compound; symmetry; system; functional; remark; result
subsurface interstitial F under the Cu(110) surface; -; 1.8 F atoms/nm², most stable site 2.15 to 4.3 Å deep; rev-vdW-DF2; "this method missed its lab check on pure metals; a whole plane shifted sideways, so it may depend on the slab's size; metastable, as a structure with a displaced host atom lies lower; reference state: has an imaginary mode, so a lower structure may lie near"; energy relative to adsorbed F 3.19 eV
the aqueous cleavage of the Si-O bond of Si(C(CH3)3)(CH3)2-OSiH3 (a cluster model of a silylated oxide or low-k film) by H3PO4; -; 3 further explicit waters, etchant at 1 mol/L, direct path with no adduct; LC-ωPBE-D3(BJ)/SMD//B3LYP-D4; "this method missed its lab check; the change with temperature is unreliable"; "lg(k/s⁻¹) per bond from Eyring theory at 80 °C and c(etchant) = 1 mol/L -8.2; lg(k/s⁻¹) per bond from Eyring theory at 160 °C and c(etchant) = 1 mol/L -6.0"
α-AlF₃(01-12) at its fivefold-coordinated site; -; ligand transfer F* + SiCl(CH3)3 → Cl* + SiF(CH3)3, which hands Cl to a top Al atom (originally bonded to 5 F), in-plane supercell area: 1.92 nm2; RPBE//r2SCAN+rVV10; "r2SCAN+rVV10 missed its lab check on barriers; a more strongly bound state lies off this path; the ligand ends on another atom"; highest overall barrier between any state and a later state, with the desorption step counted 0.82 eV
a-InGaZnO (In:Ga:Zn = 1:1:2); -; Zn atom (bonded to 4 O at 1.91 to 2.03 Å), undefected host, quenched structure no. 7; HSE06 on r2SCAN geometries; "such values missed their lab check; a learned potential made the glass"; ⁶⁷Zn quadrupole coupling constant (C_Q) 35.1 MHz
atomic N on the Sc-terminated ScSi(010) surface; -; axes c < a < b, the most weakly bound atom of an adsorbed layer of 10.3 N atoms/nm² (6 per cell), with the others left on the surface, most stable site; rev-vdW-DF2; -; "N local vibrational mode (LVM) frequency, lowest of three, host frozen 337 cm^-1; middle of three vibrational eigenfrequencies with only the N atom free to move 488 cm^-1; highest of the three N normal-mode frequencies in a rigid host 643 cm^-1"
Hf₀.₅Zr₀.₅O₂ (Pbcn, SG 60); -; εxx = εyy = +2% referred to the polar phase's (101) plane, this phase's own lowest-energy orientation, one SQS realization, Hf₁₆Zr₁₆O₆₄; r2SCAN+rVV10; not checked against measurements; "shortest lattice parameter of the pseudocubic cell 4.999 Å; length of the middle pseudocubic axis 5.141 Å; longest pseudocubic lattice parameter 5.591 Å"
monoclinic O₂Zr; -; Y-Si pair (Y_Zr–Si_Zr), 0 charge state, S = 1/2, symmetry close to C1; HSE06; a lower, rearranged state exists; "total spin population on the O atoms 1.03 electrons; total spin population on the Si atoms 0.00 electrons; total spin population on the Y atoms 0.00 electrons; total spin population on the Zr atoms -0.03 electrons"
V_O in a-In-Ga-Zn-O (In:Ga:Zn = 10:1:1); -; model 5 (177 atoms/cell); HSE06 (relaxed in HSE06) + transition-state theory with r2SCAN prefactors; "a learned potential made the glass; not checked against measurements"; "defect diffusivity at 100 °C in charge state +2, as log10(D in cm²/s) -19.5; defect diffusivity at 200 °C in charge state +2, as log10(D in cm²/s) -16.0"
HfO₂ in the tetragonal P42/nmc phase with 3.12% lanthanum and 3.12% vanadium substitution on the cation sublattice; -; 0 GPa, Hf₃₀LaVO₆₄ quasirandom supercell, single configuration; r²SCAN; "not checked against measurements; the tetragonal cell is distorted, and is tetragonal only on average"; "shortest lattice parameter of the pseudocubic cell 5.080 Å; length of the middle pseudocubic axis 5.090 Å; longest pseudocubic lattice parameter 5.240 Å"
bare molybdenum (110) substrate; -; "band of the rock of CH3 bonded to three Mo (mixed with the symmetric Mo-C stretch of CH3 bonded to three Mo; the lower in wavenumber of 2 such; one mode per cell) at the reacting site before the step Me* → CH2* + H* (earlier: Me is adsorbed alone), slab model with a cell area of 1.1 nm²"; r2SCAN+rVV10; -; weight of the assigned motion in the band 72 %
monoclinic HfO₂; -; vacancy-Zr pair (Va_O–Zr_Hf), charge -1, spin 1/2, on the O site with 4 Hf at a mean 2.20 Å, about C1 symmetry, nucleus: Hf with 6 O at 2.05 to 2.25 Å, 3.36 Å from the atom with the most spin; HSE06; "hardly checked against measurements for such a metal; the orbital term is left out, and may be large; the isotropic part lacks core polarization"; "A_iso(¹⁷⁷Hf) 39.0 MHz; dipolar ¹⁷⁷Hf hyperfine coupling constant T (A∥ = a_iso + 2T) 4.15 MHz"
Ni diffusion along the Σ5 (310)[001] symmetric tilt grain boundary in fcc Rh; -; -; PBEsol; the same calculation in r2SCAN missed its lab check; diffusion activation energy along [001], including any defect formation 1.52 eV
amorphous In-Ga-Zn oxide (In:Ga:Zn = 2:3:1); -; In atom (bonded to 5 O at 2.06 to 2.32 Å), defect-free, quenched sample 8; r²SCAN; "such values missed their lab check, which had only other elements; a learned potential made the glass; the sign means little, as η is near 1"; "¹¹⁵In NQCC (C_Q) 178 MHz; electric-field-gradient (EFG) asymmetry η 0.93"
GaSb; F-43m; in tension along [211], other stresses relaxed; r²SCAN; -; "Cauchy stress at 1% tensile strain 0.88 GPa; Cauchy stress at 2.5% tensile strain 2.15 GPa; Cauchy stress at 5% tensile strain 4.16 GPa; Cauchy stress at 7.5% tensile strain 5.89 GPa; Cauchy stress at 10% tensile strain 7.40 GPa; Cauchy stress at 12.5% tensile strain 8.52 GPa"
AlN; -; substitutional Ag impurity at the Al site, charge state -1, total spin 1/2, approximate point group C3v; DD-PBE0 on HSE06 geometries; -; "total spin population on the Ag atoms 0.32 electrons; total spin population on the Al atoms 0.01 electrons; total spin population on the N atoms 0.67 electrons"
the reaction SiH2I2* → SiHI2* + H* on Co/Si-terminated CoSi(100) precovered with 1.9 (EtCp) per nm²; -; 1.56 nm² cell; r2SCAN+rVV10//rev-vdW-DF2; "the same calculation in rev-vdW-DF2 missed its lab check on clean surfaces' barriers; it may split as it lands; the slab's lower magnetic state isn't used"; intrinsic activation energy of the surface step, from the adsorbed reactant 0.24 eV